amorphous oxide of Ga and Zn in the atomic ratio 1:5, Zn atom (neighbours O at 1.91, 1.99 and 2.05 Å; H at 1.69 Å; nearest metal Ga at 2.89 Å; 1.69 Å from the defect) at an O vacancy holding one H (charge -1; as H on metal; the missing O was bonded to 1 Ga and 3 Zn; nearest metals Ga at 1.6 Å, Zn at 1.7 Å, Zn at 2.1 Å, Zn at 2.2 Å and Zn at 3.0 Å) by r²SCAN (remark: not checked against measurements; a learned potential made the glass; it may ionize in a larger cell; metals trap two of the electrons, and in HSE06 such forms are almost never as stable as charge +1; without the cell's charged background, about 0.2 eV higher per unit of positive charge; with the core hole its sign may differ) -> initial-state Zn 1s core-level shift (CLS) from the mean Zn binding energy in the defect-free film 0.60 eV, initial-state Zn 1s core-level binding energy shift relative to the same atom in the defect-free structure 0.00 eV
amorphous indium gallium zinc oxide with an atomic ratio of In:Ga:Zn = 2:1:3, Zn atom (bonded to 4 O; 3.79 Å from the defect) at an O vacancy (charge 0; the missing O was bonded to 1 In, 1 Ga and 2 Zn; nearest metals Zn at 1.6 Å, Zn at 1.6 Å, In at 2.0 Å, Ga at 2.3 Å and Zn at 3.3 Å) by r²SCAN (remark: not checked against measurements; a learned potential made the glass; with the core hole its sign may differ) -> initial-state Zn 1s core-level shift (CLS) from the mean Zn binding energy in the defect-free film 0.32 eV, initial-state Zn 1s core-level binding energy shift relative to the same atom in the defect-free structure 0.06 eV